Ba4SnP (#123) | DFT (PBEsol) | mean density of states in a window of roughly ±0.4 eV centred on E_F 0.603 states/eV per atom
Ta4Cr2C3 (P3m1) | AM05 | mean density of states in a window of roughly ±0.4 eV centred on E_F 0.440 states/eV per atom
WMn2 (P63/mmc), Mg substituting for Mn (site 1 of 2), 1 in 24 | r2SCAN meta-GGA | mean density of states in a window of roughly ±0.4 eV centred on E_F 1.208 states/eV per atom
LaNiGe (P63/mmc), neutral La vacancy, 24-atom cell | r2SCAN meta-GGA | mean density of states in a window of roughly ±0.4 eV centred on E_F 0.923 states/eV per atom
Ti4Pd4Zn (#139), neutral Va_{Ti}, 27-atom cell | r2SCAN meta-GGA | mean density of states in a window of roughly ±0.4 eV centred on E_F 0.872 states/eV per atom
HfNiZn11 (#2) | vdW-DF2 | mean density of states in a window of roughly ±0.4 eV centred on E_F 0.325 states/eV per atom
Ti2Co3Sn2 (#160) | SOGGA11 | mean density of states in a window of roughly ±0.4 eV centred on E_F 0.597 states/eV per atom | spin polarization near the Fermi level 32.88 % | largest local spin magnetic moment μ_spin 0.597 μB
ScZr4TiSi4 (#83), Ge_{Si}, 1 in 16 | HSE06 hybrid DFT | mean density of states in a window of roughly ±0.4 eV centred on E_F 0.611 states/eV per atom
V3Pd5 (#65), Ti_{V} (next to 8 Pd and 4 V), 1 in 12 | r2SCAN meta-GGA | mean density of states in a window of roughly ±0.4 eV centred on E_F 1.078 states/eV per atom
Hf4Ru7Si6 (Im-3m), neutral Ru vacancy (6-fold site), 34-atom cell | r2SCAN meta-GGA | mean density of states in a window of roughly ±0.4 eV centred on E_F 0.644 states/eV per atom
Cu2Al3 (#164), Fe_{Al} (11-fold site), 1 in 18 | r2SCAN meta-GGA | mean density of states in a window of roughly ±0.4 eV centred on E_F 0.257 states/eV per atom | spin polarization near the Fermi level -11.84 % | total magnetic moment per cell 2.321 μB | largest local spin magnetic moment μ_spin 2.454 μB
Y3MgZnGa (#8) | DFT-LDA | mean density of states in a window of roughly ±0.4 eV centred on E_F 0.788 states/eV per atom
pyrite-type LiO2 | r²SCAN+rVV10 | mean density of states in a window of roughly ±0.4 eV centred on E_F 1.218 states/eV per atom
Pd9Au2Ag (#123), neutral Va_{Au}, 24-atom cell | r²SCAN+D3(BJ)-ATM | mean density of states in a window of roughly ±0.4 eV centred on E_F 1.090 states/eV per atom
Ba4LaSn3O12 (#229), Bi_{Sn}, 1 in 6 | r2SCAN meta-GGA | mean density of states in a window of roughly ±0.4 eV centred on E_F 0.550 states/eV per atom
Zr4PdAg (#123), neutral Va_{Zr} (13-fold site), 24-atom cell | r2SCAN meta-GGA | mean density of states in a window of roughly ±0.4 eV centred on E_F 0.743 states/eV per atom
AuAl (P4/nmm) | HSE06 hybrid DFT | mean density of states in a window of roughly ±0.4 eV centred on E_F 0.228 states/eV per atom
TaWMo2P4 (P3m1) | DFT (PBEsol) | mean density of states in a window of roughly ±0.4 eV centred on E_F 0.402 states/eV per atom
NbRu2Al (#225), Mn_{Nb}, 1 in 8 | r2SCAN meta-GGA | mean density of states in a window of roughly ±0.4 eV centred on E_F 0.155 states/eV per atom | spin polarization near the Fermi level 45.90 % | total magnetic moment per cell 2.158 μB | largest local spin magnetic moment μ_spin 3.204 μB
Hf3Rh2NiGa3 (#157), neutral Ga_{Hf}, 27-atom cell | DFT (PBEsol) | mean density of states in a window of roughly ±0.4 eV centred on E_F 0.500 states/eV per atom
Sn3Ge3Si2C4 (#1) | EV93 | mean density of states in a window of roughly ±0.4 eV centred on E_F 0.103 states/eV per atom
Sr3CuSn3 (P-1), neutral H interstitial, 28-atom cell | optPBE-vdW | mean density of states in a window of roughly ±0.4 eV centred on E_F 0.397 states/eV per atom
Ta2MoWSi2C6 (#8) | BEEF-vdW | mean density of states in a window of roughly ±0.4 eV centred on E_F 0.412 states/eV per atom | ΔH_mix relative to TaMoSiC3 (P3m1) and TaWSiC3 (P3m1) -2.093 meV atom⁻¹
YPdTl (#157), Au_{Tl}, 1 in 9 | HSE06 hybrid DFT | mean density of states in a window of roughly ±0.4 eV centred on E_F 0.511 states/eV per atom